| Crystal | Symmetry | System | Method | Remark | Result | observed |
|---|---|---|---|---|---|---|
| HfNi2Si2 | I4/mmm | (100) surface, 7.5 Å film | PBE | - | WF 4.67 eV | - |
| mäkinenite (NiSe) | - | (11-20) slab, 9.8 Å thick film | PBEsol | - | average DOS within approximately ±0.2 eV of the Fermi level 0.523 states/eV per atom | - |
| SnPb3Se2Te2 | C2/m | (100) surface, 14.4 Å film | HSE06@PBE | - | ionization potential (IP) 4.13 eV | - |
| CuSn₄ | Ccce | (110) slab, 8.3 Å thick film | MS2 | - | WF 4.14 eV | - |
| Mg₂CdZn₂S₅ | R3m | - | r2SCAN+SOC | doubtful: it includes the strain energy of another functional's geometry | ΔHf -1.21 eV/atom | - |
| PtNiSi | I-4m2 | - | PBE | - | length of lattice vector a 3.939 Å; unit cell dimension c 5.493 Å | - |
| Sr₂GaAl₂Ge | Pmm2 | - | PBE+D3(BJ) | - | average DOS within approximately ±0.4 eV of the Fermi level 0.358 states/eV per atom | - |
| HfSi | - | (100) surface slab, slab thickness of about 10 Å | r2SCAN | - | WF 2.68 eV | - |
| Sc₃InN₄ | Cmmm | - | SCAN | - | ΔHf -1.62 eV/atom | - |
| zinc-blende GaAs | F-43m | (110) surface, 14.3 Å film | r2SCAN | - | conduction band minimum below the vacuum level 4.09 eV | electron affinity 4.07 eV (single crystal, (110) face, photoelectric threshold minus gap) |
| BiSb₃STe₅ | Cm | - | r2SCAN0+D4 | - | theoretical band gap 1.09 eV | - |
| NiAs-type PtSn | P63/mmc | Ag substituting for Pt, 6.25% Ag | PBEsol | - | average DOS within approximately ±0.4 eV of the Fermi level 0.394 states/eV per atom | - |
| In₂Ga₂P₃As | Amm2 | - | PBEsol | - | V/N 23.3 Å3/atom | - |
| ZnSiN₂ | P3m1 | (11-20) slab, 4.6 Å thick film | r2SCAN | - | ionization potential (IP) 5.68 eV | - |
| LuYO3 | P3m1 | (11-20) surface, 5.4 Å film | HSE06@PBE | - | theoretical band gap 3.83 eV | - |
| NiO | R-3m | neutral O vacancy, 28-atom cell | RPBE | - | total spin magnetic moment of the cell 0.000 μ_B; maximum local spin moment 1.373 μ_B | - |
| HfSn₃Se₂S₆ | C2/m | - | r2SCAN+D3(BJ) | - | theoretical band gap 0.82 eV | - |
| Ba3CaF4Cl4 | I4mm | - | PBE | - | ΔHf -3.25 eV/atom | - |
| SrCaSi | Pnma | (010) slab, 9.8 Å thick film | LDA | doubtful: it includes the strain energy of another functional's geometry | surface energy γ 0.84 J m-2 | - |
| Ga₂TeSe | P6₃mc | - | PET-MAD-S 1.6+D3(BJ) (machine-learned potential) | without LO-TO splitting | top zone-centre optical mode 296 cm⁻¹ | - |
| SnPt2Se6 | P-3m1 | In substituting for Pt, 25% In | r2SCAN+D3(BJ) | - | average DOS within approximately ±0.4 eV of the Fermi level 0.251 states/eV per atom | - |
| Ga₄Sb₃As | P-43m | - | PBEsol | - | D_calc 5.500 g/cm^3; mean nearest-neighbour (NN) spacing 2.559 Å; length of lattice vector a 6.010 Å; average distance from Sb to its 4 nearest neighbors 2.633 Å; average distance from As to its 4 nearest neighbors 2.514 Å | - |
| LiPtF6 | R-3 | Sb substituting for Pt, 1 in 4 | SevenNet-l3i5 (machine-learned potential) | - | substitution energy E_sub -6.76 eV | - |
| TiO₂ | C2 | - | PBEsol | - | theoretical max. energy gap near EF 3.510 eV; theoretical energy gap between occupied and unoccupied states 3.510 eV | TiO2 (anatase, I41/amd): band gap 3.21 eV |
| Mo₂SeTe₃ | Pm | 2D form, 1 layer thick | PBE+D3(BJ) | - | average DOS within approximately ±0.2 eV of the Fermi level 0.312 states/eV per atom | - |
| Zr₂TaC₃ | P-3m1 | - | LDA | doubtful: it includes the strain energy of another functional's geometry | ΔHf -0.86 eV/atom | - |
| SiGe | R3m | neutral germanium-on-silicon antisite (next to 1 Ge and 3 Si), biaxially strained by +2.4% in the (0001) plane ({111} in cubic notation), cell of 32 atoms, silicon-rich conditions | r2SCAN | doubtful: it includes the strain energy of another functional's geometry | E_f -0.10 eV | - |
| romarchite (SnO) | - | 2D form, 1 layer thick | PBEsol | - | ionization potential (IP) 5.47 eV | SnO (P4/nmm): ionisation energy 4.65 eV (film, p-type, measured in air, photoelectron spectroscopy in air) |
| Mg₂SSe | R-3m | (11-20) slab, 3.8 Å thick film | PBEsol | - | theoretical direct gap Eg,dir 1.889 eV | - |
| LT-TiPtGe | - | neutral titanium monovacancy, relative to the pure elements, supercell of 24 atoms | PBEsol | doubtful: it includes the strain energy of another functional's geometry | E_f 4.43 eV | - |
| MoSeTe | P-6m2 | bismuth substitutional on molybdenum (next to 6 Se), 1/8 substitution | SevenNet-l3i5 (machine-learned potential) | doubtful: it includes the strain energy of another functional's geometry | substitution energy E_sub 3.06 eV | - |
| MgCd₃O₄ | Amm2 | (010) slab, 13.0 Å thick film | r2SCAN+D3(BJ) | doubtful: the cells may differ in a second way, such as a distortion that only some of them made, so their differences needn't come from the stated change | ionization potential (IP) 5.63 eV | - |